DFT results

At the PET-MAD-S 1.6+D3(BJ) (machine-learned potential) level, tetragonal In$_4$GeSb$_2$Se (I$\bar{4}$2m, no. 121) shows a polycrystalline shear modulus in the Voigt-Reuss-Hill approximation of 18.73 GPa, a Young's modulus (Voigt–Reuss–Hill average) of 49.66 GPa, an elastic stiffness constant C$_{11}$ of 61.61 GPa, an elastic stiffness constant C$_{12}$ of 39.54 GPa, an elastic stiffness constant C$_{13}$ of 39.76 GPa and an elastic stiffness constant C$_{33}$ of 66.46 GPa. According to N12, hexagonal Zr$_6$GaAl (P$\bar{6}$m2, no. 187) has a mean density of states in a window of roughly ±0.2 eV centred on E$_F$ of 0.849 states/eV per atom.